Simulation summary

Task: estimate the DFT-r2SCAN result for La2NiPN in P2_1/m, monoclinic.
Answer: elastic tensor component C11 125 GPa, elastic tensor component C12 68.9 GPa, elastic tensor component C13 66.9 GPa, elastic tensor component C22 187 GPa, elastic tensor component C23 85.0 GPa and elastic tensor component C33 159 GPa

Task: estimate the DFT-r2SCAN result for HfCuAl in P-62m.
Answer: CIE L* 79, colour parameter a* -1, b* value -2 and CIELAB chroma 2

Q: What does DFT-r2SCAN give for Ca3Ag2Au4 in C2/m?
A: The CIE L* is 82, the colour parameter a* is -3, the b* value is 3 and the CIELAB chroma is 4.

Task: estimate the DFT-r2SCAN result for Al(SO4)(OH) in C2/c, monoclinic.
Answer: average atomic basin volume of aluminum from Bader analysis 3.2 Å^3, average atomic basin volume of hydrogen from Bader analysis 1.8 Å^3, average atomic basin volume of sulfur from Bader analysis 3.2 Å^3 and average atomic basin volume of oxygen from Bader analysis 13.7 Å^3